formula  case  method  remark  sole stable charge state within the In0.5Ga0.5As band gap [e]
oxygen vacancy near the interface between Al2O3 and As-terminated In0.5Ga0.5As(001)  a-Al2O3, 5.2 Å from interface 1 = upper As-terminated In0.5Ga0.5As(001) surface in contact with Al2O3, 3×Al coordination  r²SCAN  one site in one model; shallow levels aren't counted; a lower structure may be missing  2